PdPtSi(1 0 0) slab (space group I$\bar{4}$m2, no. 119), 8.0-Å-thick slab by PET-OMAD-S (machine-learned potential) (remark: doubtful) -> E$_{surf}$ 1.54 J/m²
ordered In$_{0.5}$Ga$_{0.5}$Bi(11$\bar{2}$0) slab (space group P3m1, no. 156), 9.2-Å-thick slab by MACE-MPA-0 (machine-learned potential) -> E$_{surf}$ 0.22 J/m²
Sn$_{3}$SeTe$_{2}$(11$\bar{2}$0) slab (space group P$\bar{3}$m1, no. 164), 8.7-Å-thick slab by PET-OMat-S (machine-learned potential) -> E$_{surf}$ 0.17 J/m²
RuTiO$_{4}$(0 1 0) slab (space group Cmmm, no. 65), 6.7-Å-thick slab by DFT (r2SCAN) (remark: doubtful: it includes the strain energy of another functional's geometry) -> E$_{surf}$ 0.62 J/m²
fcc Sn(1 1 0) slab, 3.4-Å-thick slab by DFT (PBE) -> E$_{surf}$ 0.41 J/m²; vs experiment: Sn (I41/amd): mean surface energy = 0.685 J/m² (solid-vapour, at the melting point)
MgO(1 1 0) slab (space group Fm$\bar{3}$m, no. 225), 10.5-Å-thick slab by PBE+D3(BJ) (remark: doubtful: it includes the strain energy of another functional's geometry) -> E$_{surf}$ 2.65 J/m²; vs experiment: MgO (Fm-3m): mean surface energy = 1 J/m² (298 K, in vacuum)
CuBS$_{2}$(1 1 0) slab (space group I$\bar{4}$2d, no. 122), 7.0-Å-thick slab by revTPSS (remark: doubtful: it includes the strain energy of another functional's geometry) -> E$_{surf}$ 0.22 J/m²
LaSO (space group Cmce), (110) surface, 10.7 Å film by SevenNet-0 (machine-learned potential) -> E$_{surf}$ 0.72 J/m²
ordered Cd$_{0.5}$Zn$_{0.5}$S(11$\bar{2}$0) slab (space group R3m, no. 160), 4.0-Å-thick slab by DFT (LDA) (remark: doubtful: it includes the strain energy of another functional's geometry) -> E$_{surf}$ 0.52 J/m²
Zr$_{2}$Si(1 0 0) slab (space group I4/mcm, no. 140), 13.1-Å-thick slab by MACE-MPA-0 (machine-learned potential) -> E$_{surf}$ 2.21 J/m²
rutile VO$_{2}$(0 0 1) slab (space group P4$_{2}$/mnm, no. 136), 5.6-Å-thick slab by PET-OMat-S (machine-learned potential) -> E$_{surf}$ 1.22 J/m²
ordered InP$_{0.5}$Sb$_{0.5}$(11$\bar{2}$0) slab (space group R$\bar{3}$m, no. 166), 6.0-Å-thick slab by DFT (PBE) -> E$_{surf}$ 0.48 J/m²
Au (space group Fm-3m), (111) surface, 7.0 Å film by rSCAN (remark: doubtful: it includes the strain energy of another functional's geometry) -> E$_{surf}$ 0.76 J/m²; vs experiment: Au (fcc, Fm-3m): mean surface energy = 1.4 J/m²
CdPbTe$_{2}$(11$\bar{2}$0) slab (space group R$\bar{3}$m, no. 166), 9.0-Å-thick slab by RPBE (remark: doubtful: it includes the strain energy of another functional's geometry) -> E$_{surf}$ 0.09 J/m²
Mo$_{2}$W$_{2}$Ta(1 1 0) slab (space group I4/mmm, no. 139), 4.5-Å-thick slab by SevenNet-0 (machine-learned potential) -> E$_{surf}$ 2.54 J/m²
ordered In$_{0.4}$Ga$_{0.6}$As(1 0 0) slab (space group C2, no. 5), 9.2-Å-thick slab by DFT (PBEsol) -> E$_{surf}$ 0.80 J/m²
Ti$_{2}$ZrN$_{3}$(0 1 0) slab (space group Immm, no. 71), 8.7-Å-thick slab by DFT (r2SCAN) (remark: doubtful: it includes the strain energy of another functional's geometry) -> E$_{surf}$ 1.46 J/m²
ordered Ta$_{0.5}$Nb$_{0.5}$C(1 0 0) slab (space group C2/m, no. 12), 22.4-Å-thick slab by PET-MAD-S 1.6 (machine-learned potential) -> E$_{surf}$ 1.48 J/m²
ZnCo(10$\bar{1}$0) slab (space group P6/mmm, no. 191), 11.3-Å-thick slab by PET-OMat-S (machine-learned potential) -> E$_{surf}$ 1.25 J/m²
ordered Cd$_{0.2}$Zn$_{0.8}$Se(1 0 0) slab (space group I$\bar{4}$m2, no. 119), 8.1-Å-thick slab by vdW-DF-cx (remark: doubtful: it includes the strain energy of another functional's geometry) -> E$_{surf}$ 0.53 J/m²
RuNi2Si6 (space group Immm), (110) surface, 12.7 Å film by PET-OMat-S (machine-learned potential) -> E$_{surf}$ 1.14 J/m²
PdPtSi$_{2}$(1 0 0) slab (space group Pmn2$_{1}$, no. 31), 3.5-Å-thick slab by DFT (PBEsol) -> E$_{surf}$ 1.43 J/m²
corundum-type In$_{2}$O$_{3}$(0001) slab, 9.7-Å-thick slab by DFT (PBE) (remark: doubtful: it includes the strain energy of another functional's geometry) -> E$_{surf}$ 1.09 J/m²
Sr2CoH6 (space group Fm-3m), (111) surface, 8.6 Å film by DFT (LDA) (remark: doubtful: it includes the strain energy of another functional's geometry) -> E$_{surf}$ 0.73 J/m²